Q: What does MACE-MPA-0 (machine-learned potential) give for ordered Cd0.75Hg0.25Se0.25S0.75 [Ima2]?
A: The bulk modulus K is 47 GPa.

Task: estimate the r2SCAN result for MnCoPd2Pt8 [I4mm] (remark: doubtful).
Answer: net magnetization 0.47 μ_B/atom

Task: estimate the HSE06 result for SrPt2As [I-42d].
Answer: V/N 26.5 Å^3/atom

Task: estimate the MACE-MPA-0 (machine-learned potential) result for Ni7Cu3 [C2/m].
Answer: min. optical phonon freq. at Γ (imag. as negative) 111.3 cm-1

Task: estimate the HISS+SOC result for AgAuNiBi [P3m1].
Answer: calculated bandgap energy 0.00 eV

Task: estimate the r2SCAN result for Pd12AuSn3 [P4/mmm].
Answer: enthalpy of formation -0.38 eV per atom

Task: estimate the PBEsol result for Ca2LaPt2PdGa3 [Amm2].
Answer: crystallographic density D_x 8.565 g/cm³, nearest-neighbor distance averaged over all atoms 2.765 angstrom, a-axis length 4.112 angstrom, b-axis lattice constant 12.36 angstrom and length of lattice vector c 7.054 angstrom

Task: estimate the HSE06 result for Sr2SiO4 (distrontium silicate) [I4/mmm].
Answer: calculated bandgap energy 5.83 eV

Task: estimate the BEEF-vdW result for In4SnS4 [Pa-3] (on the lattice of In4SnSe4).
Answer: m_h* (harmonic average over directions) 0.493 m0

Task: estimate the PET-OMat-S (machine-learned potential) result for NbCrMo6 [P4/mmm] (remark: without LO-TO splitting).
Answer: highest Γ-point phonon frequency 266 cm-1

Q: What does r2SCAN give for SnO2 [P-3m1] (remark: doubtful: it includes the strain energy of another functional's geometry)?
A: The enthalpy of formation is -1.67 eV per atom.
Experiment gives SnO2 (rutile, P42/mnm) a formation enthalpy of -138.8 kcal/mol.

Q: What does rSCAN give for HfPdNiGa [F-43m] (lattice fixed to that of TiPdNiGa)?
A: The net magnetization is 0.00 μ_B/atom.

Task: estimate the WC result for AgCu4NiSn2 [Pm] ((010) in-plane biaxial strain of -1%).
Answer: average DOS within approximately ±0.2 eV of the Fermi level 0.384 states/eV per atom, E_strained − E_unstrained 1.788 meV per atom and average in-plane normal stress (+ tensile, − compressive) -1.943 GPa

Task: estimate the PBEsol result for NiPt [P2/m] (+1% uniaxial strain along [001]).
Answer: a-axis length 6.415 angstrom, b-axis lattice constant 2.666 angstrom, length of lattice vector c 9.073 angstrom, crystallographic density D_x 16.30 g/cm³, nearest-neighbor distance averaged over all atoms 2.556 angstrom and minimum first-shell distance around Pt 2.523 angstrom

Task: estimate the LDA result for Ba2LaNbO6 [C2/m].
Answer: calculated bandgap energy 3.11 eV

Q: What does LDA give for W [Im-3m] (-1.5% uniaxial strain along [111])?
A: The ⟨v_F⟩ is 8.063 10⁵ m/s.

Task: estimate the PBEsol+DMFT result for CoNi5 [P2/m] ((100) in-plane biaxial strain of +1.5%).
Answer: largest screened d-shell local moment in the paramagnetic phase 1.244 μB, instantaneous d-shell moment (maximum over sites) 1.746 μB and quasiparticle mass enhancement 2.525

Task: estimate the MACE-MPA-0 (machine-learned potential) result for ordered Ba0.5Ca0.5Y2O4 [F-43m].
Answer: bulk modulus K 107 GPa

Task: estimate the B3PW91 result for trirutile zinc tantalate ((100) in-plane biaxial strain of +0.5%).
Answer: calculated bandgap energy 4.69 eV
In experiments on unstrained ZnTa2O6 (Pbcn), the band gap is 4.36 eV.

Task: estimate the r2SCAN result for Ti2W5 [Fmmm] (-0.75% biaxial strain in the (001) plane).
Answer: V/N 15.9 Å^3/atom

Q: What does rVV10 give for C6H8Cl2N2Ni [P2/c]?
A: The V/N is 10.8 Å^3/atom.

Q: What does HSE06 give for WN [P63/mmc]?
A: The average DOS within approximately ±0.2 eV of the Fermi level is 0.400 states/eV per atom.

Q: What does RS-DDH give for RbBrF2 [R-3m]?
A: The calculated E_g (direct) is 7.322 eV.

Task: estimate the r2SCAN result for SrMnNiGe2 [C2].
Answer: net magnetization 0.62 μ_B/atom

Q: What does PBEsol give for Cs2CdSe2 [Ibam] (remark: doubtful)?
A: The m_h* (harmonic average over directions) is 1.395 m0.

Q: What does r2SCAN give for VCu3 [Fm-3m]?
A: The average DOS within approximately ±0.2 eV of the Fermi level is 0.535 states/eV per atom and the ⟨v_F⟩ is 2.946 10⁵ m/s.

Q: What does HSE06 give for CsOsF6 [R-3m] (+1% uniaxial strain along [1-100])?
A: The V/N is 19.6 Å^3/atom.

Task: estimate the HSE06 result for FeCo2InN [P4/mmm].
Answer: average DOS within approximately ±0.2 eV of the Fermi level 0.172 states/eV per atom, spin polarization ratio near the Fermi energy -30.38 % and highest spin moment of any atom 2.513 μB

Task: estimate the PBEsol result for Ti3Pt [Pm-3m].
Answer: min. optical phonon freq. at Γ (imag. as negative) 104.8 cm-1

Task: estimate the r2SCAN result for Nb2SbO7F [Cmmm] ((001) in-plane biaxial strain of -1.5%).
Answer: calculated E_g (direct) 2.989 eV

Task: estimate the GFN1-xTB (tight binding) result for rocksalt lead(II) telluride.
Answer: Hill shear modulus 49.59 GPa, Young's modulus (Voigt–Reuss–Hill average) 127.0 GPa, ΔE relative to the NiAs-type structure -2.20 meV per atom, ν_H 0.280, longitudinal wave speed c_L in a polycrystal 4.198 km s⁻¹ and aggregate shear-wave velocity V_S 2.320 km s⁻¹
Experimentally, it has a shear modulus of 21.1 GPa (rock salt, ultrasonic sound velocity), a Young's modulus of 54.1 GPa (rock salt, ultrasonic sound velocity), a Poisson's ratio of 0.28 (300 K, from measured sound speeds, ultrasonic pulse-echo), a longitudinal speed of sound of 2910 m/s (rock-salt, ultrasonic) and a transverse speed of sound of 1600 m/s, or 1.6 km/s (NaCl type).

Task: estimate the TPSS result for cubic CaSiO3 perovskite [Pm-3m].
Answer: m_h* (harmonic average over directions) 0.879 m0